Calculated properties

Crystal	Symmetry	Functional	Remark	Result
K3SbSe3	P213	the study of doping limits (r2SCAN+rVV10, against HSE06's band edges)	-	n-type doping limit (E_CBM − EF) 0.48 eV
Nb3SeS3	Cm, no. 8	r2SCAN+rVV10	-	largest site-resolved magnetic moment 0.93 μ_B; saturation magnetization 0.00 T; magnitude of the spin polarisation P at the Fermi energy 0.00 %; E(lowest non-FM order) − E(FM) -96 meV per magnetic atom
Mg10ZnO11HF	R-3m, no. 166	r2SCAN+rVV10	-	average volume per atom 9.2 Å^3/atom
LiGeSeS	P-1, no. 2	a fit to the RPA's screening (on r2SCAN's bands)	-	screening parameter μ 1.17 Å⁻¹
CoPO2Cl3	P2_1/c, no. 14	r2SCAN+U+rVV10	-	shear modulus G 7 GPa; E-modulus 20 GPa
Au5Ag3Pt4(0001) slab	P-3m1, no. 164	BEEF-vdW, on RPBE's structures	-	E_ads of OH (BEEF-vdW) 1.38 eV
GaCoLa(1 0 1) slab	Pnma, no. 62	r2SCAN meta-GGA	on (101), with the saddle 0.28 eV below the gas	r2SCAN N2(g) dissociative chemisorption barrier 0.00 eV
WTi3C3N	Pm-3m, no. 221	r2SCAN meta-GGA	-	average volume per atom 10.0 Å^3/atom